* CaMgZn2Al2 [P-3m1], in the unit cell of BaMgZn2Al2: r2SCAN theoretical band gap Eg 0.00 eV